Q: What does r2SCAN give for KCuMgSiS4 [Pc]?
A: The highest piezoelectric coupling k² for thickness-shear vibration is 28.5 % and the clamped piezoelectric film sensing FoM is 10.6 GV/m.